RPBE on rescaled r2SCAN geometries predicts that a S<sub>i</sub> center in TiC [Fm-3m] (competing low-energy geometry, S_C plus the kicked-out C in an off-lattice position, S coordination: 6 Ti + 3 C, d(S–nearest ideal C site) = 0.03 Å) (remark: not checked against measurements; the lowest interstitial has a host atom off its site, which may take a high barrier to reach) has a relative energy (above r2SCAN's most stable site, which has S next to 6 Ti, host C displaced off the lattice sites; without zero-point energy) of 0.11 eV.

r2SCAN gives interstitial Ar in RuSi [Pm-3m] (most stable site, Ar takes a site of Si and pushes that atom out, Ar next to 8 Ru and 7 Si, host Si displaced off the lattice sites) a shortest Ar-Ru distance of 2.70 Å, a shortest Ar-Si distance of 2.92 Å and a distance of Ar from the nearest ideal Si site (a vacated one) of 0.08 Å.

HISS predicts that a regular Si-Si bond with 2 added H atoms near the Si<sub>4</sub>O<sub>5</sub>N<sub>2</sub>/Si(001) interface (depth in a-Si<sub>4</sub>O<sub>5</sub>N<sub>2</sub> = 0.1 Å, relative to interface 2) (remark: one site in one model; a lower state of another sort isn't counted; not checked against measurements) has a binding energy (positive if bound) relative to 2 free H atoms (charge 0 before and after) of 4.00 eV, a binding energy (positive if bound) relative to 2 free H atoms (Fermi level at the VBM of Si) of 4.00 eV, a binding energy (positive if bound) relative to 2 free H atoms (Fermi level at mid-gap of Si) of 4.00 eV and a binding energy (positive if bound) relative to 2 free H atoms (Fermi level at the CBM of Si) of 4.00 eV.

ωB97M-V//r2SCAN+rVV10 gives the reaction Cu(THF)* + THF(g) → Cu(THF)2* at a top Cu atom (originally bonded to 3 Cl) on (110) facet of CuCl (1.60 nm² supercell) (remark: not checked against measurements; a state may be metastable; the whole slab distorted, so it may not be the real surface) a reaction energy of the ligand's uptake of -0.39 eV.

HSE06-D3(BJ)//r2SCAN+rVV10 gives the ligand transfer F* + SiHCl(CH3)2 → H* + SiFCl(CH3)2, which hands H to a top Al atom (originally bonded to 4 F and 2 O) on amorphous AlOF (a-AlOF) (1.39 nm² supercell) (remark: r2SCAN+rVV10 missed its lab check on barriers; a lower path may exist; includes a rearrangement after desorption; one site of one small amorphous model; the barrier may be largely the molecule's release from another site; the starting site has a lower form) an overall barrier (largest rise from any state to a later one, desorption included) of 1.86 eV.

HSE06 gives amorphous In-Ga-O (In:Ga = 2:1) containing one interstitial O<sub>2</sub> molecule (at a site beside a void where it rests at charge 0 as a triplet O2 molecule, with O bonded to In at 2.33 Å, In at 2.52 Å, and O bonded to In at 2.64 Å, In at 2.65 Å) (remark: a learned potential made the glass; not checked against measurements, and a related check on crystals missed; one site in one model) a transition level below conduction band (-1/-2) of 0.81 eV.

HSE06 gives interstitial H near the interface of Al2O3 on Ge(001) (0.3 Å into the Ge from interface 2, the lower (001) face of Ge against Al2O3, bonded to 1 O at charge +1, bonded to 1 O at charge -1) (remark: one site in one model; the H stays a proton, with its electrons on the stack's own atoms; its depth differs with its charge) a net spin moment (charge state -1) of 0.00 μB, a length of the H atom's shortest bond, to O (charge state -1) of 0.983 Å and an intrinsic atomic orbital (IAO) charge of the H atom (charge state -1) of 0.38 e.

r2SCAN predicts that an O atom (bonded to 4 Zn; to 3 Zn without the defect; 3.28 Å from the defect) at interstitial H (charge +1; as a hydroxyl; nearest metals Ga at 2.5 Å, Zn at 2.5 Å, Zn at 2.8 Å, Ga at 3.0 Å and Zn at 3.3 Å) in amorphous ternary oxide containing gallium and zinc in a mole ratio of 1 to 2 (remark: not checked against measurements; a learned potential made the glass; includes a lasting rearrangement of the glass; without the cell's charged background, about 0.2 eV higher per unit of positive charge; with the core hole its sign may differ) has an initial-state O 1s binding-energy shift (relative to its element's mean in the defect-free film) of -0.35 eV and an initial-state O 1s binding-energy shift (relative to the same atom without the defect) of 0.34 eV.

r2SCAN gives a Ga atom (bonded to 4 O; 3.33 Å from the defect) at an O vacancy (charge 0; the missing O was bonded to 1 In and 2 Ga; nearest metals Ga at 1.4 Å, In at 2.0 Å, Ga at 2.7 Å, Ga at 2.9 Å and Ga at 3.3 Å) in amorphous In-Ga oxide (In:Ga = 1:5) (remark: such values missed their lab check; a learned potential made the glass) a quadrupole coupling C_Q of ⁷¹Ga of -19.6 MHz and a field-gradient asymmetry η of 0.65.

ωB97M-V//ωB97X-D3(BJ) predicts that the gas-phase abstraction pathway from RhCl3 + GeH3 to RhCl2 + GeH3Cl has a Eckart tunneling factor at the highest transition state (100 °C, doublet path) of 1, a Eckart tunneling factor at the highest transition state (200 °C, doublet path) of 1, a Eckart tunneling factor at the highest transition state (300 °C, doublet path) of 1 and a Eckart tunneling factor at the highest transition state (400 °C, doublet path) of 1.

RPBE ΔSCF on r2SCAN+rVV10 geometries predicts that a surface O atom (bonded to Ir, and to C of the adsorbate; 0.8 Å above the adsorbate-free surface's top heavy atom) beside intact adsorbed C2H2 on Ir(111)-(2×2)-O (θ = 1/4, fcc sites) (adsorbed at a surface density of 0.98 × 10¹⁴ per cm²) (remark: a bond of the surface opens) has a core-level O 1s binding energy (from the Fermi level, calibrated to one measured line) of 531.03 eV.

r2SCAN+rVV10 gives the etch step *Al + *NH2 + HBr(g) → *Al-Br + NH3(g) (HBr turning NH2 into NH3; once the site has reacted with 1 HBr) on AlN(10-10) with each surface Al terminated by one F and each surface N by one H (cell area 0.93 nm²) (remark: the reference surface relaxed to a lower form) a highest occupied level of the slab (before the step, relative to vacuum) of -8.26 eV and a lowest unoccupied level of the slab (before the step, relative to vacuum) of -3.47 eV.

RPBE//rev-vdW-DF2 gives CH<sub>3</sub>CHOH on F-precovered Rh(111) (9.9 F/nm²) (supercell area of 1.01 nm²) (remark: the same calculation in rev-vdW-DF2 missed its lab check on clean surfaces; includes a transfer of charge that depends on the cell, and is probably overstated; it binds differently on the clean surface) a change in adsorption energy from the clean surface (positive if weaker) of -1.68 eV.

PBEsol gives the band of the Si-N stretch of N bonded to two C, Hf and Si (mixed with the symmetric Si-C stretch of CH3 bonded to Si; one mode per cell) at the reacting site after the step O-H* + SiMe2(NMe2)2 → O-SiMe2(NMe2)* + HNMe2 on hydroxylated monoclinic HfO<sub>2</sub>(-111) slab carrying 2.3 bridging and 2.3 terminal OH groups per square nanometer (1.3 nm² surface cell) (remark: such values missed their lab check in r2SCAN+rVV10; the product may have lower forms) a harmonic wavenumber of 588 cm-1.

optB88-vdW//rev-vdW-DF2 gives the dissociation of adsorbed C<sub>2</sub>H<sub>5</sub> into adsorbed CH<sub>3</sub>CH and H on Si/Ti-terminated C54 TiSi<sub>2</sub>(131) (a < b < c setting) (remark: not checked against measurements) a reaction energy (each species adsorbed separately) of -0.04 eV.

HSE06 gives the Ga<sub>Zr</sub>–V<sub>O</sub> center in monoclinic ZrO<sub>2</sub> (most stable configuration of each charge state) (remark: its two charges lie on unlike sites or axes; not checked against measurements) a transition level above valence band (+1/-1) of 3.77 eV, a pressure coefficient of the transition level's height above the valence band (+1/-1) of 7 meV/GPa and a pressure coefficient of the transition level's depth below the conduction band (+1/-1) of -11 meV/GPa.

r2SCAN on HSE06 geometries gives the Ag<sub>Zn</sub>–N<sub>O</sub> center in B4 ZnO (charge +3, spin 1/2, about Cs symmetry, nucleus: Zn with 3 O at 1.89 to 1.93 Å, 2.82 Å from the atom with the most spin, mean of 2 alike) (remark: the isotropic part lacks core polarization) an isotropic ⁶⁷Zn hyperfine coupling a of 4.63 MHz and an axial ⁶⁷Zn hyperfine coupling b (A∥ = a + 2b) of 1.15 MHz.

RPBE ΔSCF on r2SCAN+rVV10 geometries gives a C atom (bonded to 3 H and N; one of 2 alike) of intact adsorbed HNMe2 on bare Co(0001) surface (adsorbed at a surface density of 1.19 × 10¹⁴ per cm²) (remark: its lab check passed, but had no case like this) a core-level C 1s binding energy (from the Fermi level, calibrated to one measured line) of 285.71 eV.

RPBE on r2SCAN geometries predicts that an Ir<sub>Ni</sub> center in NiSi [Pnma] (Δμ<sub>i</sub> ≤ 0 and vacancy E<sub>f</sub> ≥ 0 as the only bounds on the rich limits, no limits from other compounds) (remark: not checked against measurements) has a solution energy (Ni-rich, Ir from bulk Ir) of -0.50 eV and a solution energy (Si-rich, Ir from bulk Ir) of -1.43 eV.

DD-RSH-CAM gives a Ru<sub>In</sub> center in ordered In<sub>0.25</sub>Al<sub>0.75</sub>P [P-43m] (ordered alloy) a highest stable charge of 1 e and a lowest stable charge of -2 e.

binary-encounter-Bethe (BEB) theory on G0W0 levels//ωB97X-D3(BJ) predicts that gaseous Li(allyl) (name: (allyl)lithium) (remark: this method missed its lab check) has a peak total electron-impact ionization cross section of 11.1 Å².

r2SCAN+rVV10 predicts that a single W adatom on monolayer h-BN under 1.5% of biaxial tension (remark: functionals disagree on its spin) has a distance to the nearest N atom (at its lowest site) of 2.67 Å, a height above the clean surface's outermost atom (at its lowest site) of 2.67 Å, a Bader charge (at its lowest site) of 0.09 e and a magnitude of its Hirshfeld spin moment (at its lowest site) of 5.52 μB.

r2SCAN+rVV10//rev-vdW-DF2 gives the reaction Si2H6* → 2 SiH3* on Si-terminated PtSi(011) (axes b < a < c) precovered with 3.8 CH2CHCH2 per nm² (supercell area of 1.58 nm²) (remark: not checked against measurements) a reaction energy (each species adsorbed separately) of -0.76 eV.

LAK on r2SCAN geometries gives an In atom (bonded to 5 O; 3.96 Å from the defect) at an O vacancy holding two H (charge +2; as one H on metal and a hydroxyl; the missing O was bonded to 4 In; nearest metals In at 1.9 Å, In at 2.4 Å, In at 2.5 Å, In at 2.9 Å and Zn at 3.5 Å) in amorphous ternary oxide containing indium and zinc in a mole ratio of 2 to 1 (remark: such values missed their lab check, which had only other elements; a learned potential made the glass) a quadrupole coupling C_Q of ¹¹⁵In of 407 MHz.

G0W0@ωB97X-D3(BJ)//ωB97X-D3(BJ) gives gaseous Zr(NHMe)(NMe2)3 (name: tris(dimethylamido)(methylamido)zirconium) (remark: not checked against measurements) a binding energy of occupied level 7 (counted from the highest, with levels of like energy grouped) of 12.8 eV, a binding energy of occupied level 8 (counted from the highest, with levels of like energy grouped) of 13.6 eV, a binding energy of occupied level 9 (counted from the highest, with levels of like energy grouped) of 13.7 eV, a binding energy of occupied level 10 (counted from the highest, with levels of like energy grouped) of 14.4 eV, a binding energy of occupied level 11 (counted from the highest, with levels of like energy grouped) of 14.8 eV and a binding energy of occupied level 12 (counted from the highest, with levels of like energy grouped) of 15.1 eV.

r2SCAN predicts that a Ga dangling bond (backed by three N) with added O near the interface of Al2SiO5 on GaN(0001) (0.8 Å into the GaN from interface 1, the Ga face, (0001), of GaN against Al2SiO5) (remark: one site in one model; a lower structure may be missing; the passivant also bonds to other atoms; includes a wider rearrangement of the stack; the same calculation in HSE06 missed its lab check) has a transition level above valence band of GaN (+1/0) of 0.14 eV and a transition level above valence band of GaN (0/-1) of 0.61 eV.

r2SCAN with HSE06 band edges gives a Fe<sub>i</sub> center in ferroelectric TaLiO<sub>3</sub> [R3c] (remark: a lower state may be missing; less sure for a partly filled d or f shell; the host's gap is unsure; the guest may have taken a host atom's site) a transition level above valence band (+3/+2) of 3.29 eV, a transition level below conduction band (+3/+2) of 2.15 eV, a transition level above valence band (+2/+1) of 4.49 eV, a transition level below conduction band (+2/+1) of 0.94 eV, a transition level above valence band (+1/0) of 4.88 eV and a transition level below conduction band (+1/0) of 0.56 eV.

r2SCAN-D4//ωB97X-D3(BJ) predicts that the gas-phase ion-pair formation e⁻ + Mg(NEtMe)2 → Mg(NEtMe)⁻ + NEtMe⁺ (rearranged) + e⁻ (remark: not checked against measurements) has a thermochemical threshold energy at 0 K of 7.08 eV.

HSE06 gives an N dangling bond (backed by two Si) with added H near the interface of Si3N4 on Si(001) (0.6 Å into the Si from interface 1) (remark: one site in one model; shallow levels aren't counted; a lower structure may be missing) a stable charge across the gap of Si of 0.00 e.

ωB97M-V/SMD//B3LYP-D4 predicts that the second transition state in the aqueous cleavage of the Si-C bond of SiF3-CH2F (a cluster model of a low-k film, as made or after a plasma) by acid hydrolysis with H3O⁺ (3 further explicit waters, etchant at 1 mol/L, associative path; at this point: 2 H transfers) has a Si-C Wiberg bond order (bond to the leaving group) of 0.76, an intrinsic atomic orbital charge on the central Si of 1.92 e and an intrinsic atomic orbital charge on the leaving C of -0.38 e.

PBEsol (partly with r2SCAN force constants) + T-matrix and Boltzmann transport predicts that a Sn<sub>C</sub> center in 3C-SiC [F-43m] (charge state +2, 2 unpaired electrons, free-carrier scattering neglected) (remark: the same calculation in r2SCAN missed its lab check on dopants that give free carriers; the defect's scattering is probably a little low; leaves out scattering by the defect's spin or reorientation; may not be converged in the phonon mesh; rough, as its electronic state depends on the k-points) has a threshold defect concentration (lowering the lattice thermal conductivity at 300 K by 10%) of 1.5e+18 cm⁻³ and a threshold defect concentration (lowering the lattice thermal conductivity at 300 K by 50%) of 2.7e+19 cm⁻³.

HISS predicts that V_O–N complex near the a-SiO<sub>2</sub>/a-InGaZnO<sub>4</sub> interface, model 2 (depth in a-SiO<sub>2</sub> = 0.5 Å, relative to interface 2) (remark: one site in one model; shallow levels aren't counted; the passivant doesn't stay bonded at the defect; includes a wider rearrangement of the stack; a more oxidized form may be more stable) has a stable charge with the Fermi level at the VBM of amorphous InGaZnO4 of 5 e.